Calculated properties

HSE predicts that La4TiZrO10 (Amm2) has a calculated band gap E_g of 4.81 eV.

HSE predicts that LiSe2 (Pa-3) has a calculated band gap E_g of 0.00 eV.